Computed values

rutile SnO2 [P42/mnm], substitutional Cd impurity at the Sn site (Cd(Sn)), charge -1, spin 1/2, about C2h symmetry, nucleus: Sn with 6 O at 1.98 to 2.08 Å, 3.89 Å from the atom with the most spin, mean of 2 alike by PBEsol on HSE06 geometries (remark: the isotropic part lacks core polarization) => isotropic ¹¹⁹Sn hyperfine coupling a 20.5 MHz, axial ¹¹⁹Sn hyperfine coupling b (A∥ = a + 2b) -0.80 MHz